DFT results

When osmium interstitial migration in TiSi2 [No. 63] (axes a < c < b) is calculated with r2SCAN (remark: not checked against measurements), the migration barrier (along [100]) is 3.43 eV, the upper bound on the migration barrier (within the (010) plane) is 3.62 eV, the upper bound on the migration barrier (in all three dimensions) is 4.83 eV and the solution energy at the highest saddle (against bulk Os) is 4.91 eV.

We ran PBEsol on r2SCAN geometries on cobalt diffusion by exchange with a vacancy in RuSi [No. 221] (on Si's site, paired with a vacancy of Si) (remark: not checked against measurements; a structure wasn't relaxed in its final electronic state; activation energies built on it missed their lab check) and found that its migration barrier (in all three dimensions) is 3.31 eV and its top of the highest hop in which the guest moves (above the lowest guest-vacancy pair) is 3.31 eV.

We ran r2SCAN on V_O migration along the (100) twin boundary of monoclinic HfO2 (charge 0) (remark: this method missed its lab check) and found that its migration barrier (along [010]) is 2.61 eV.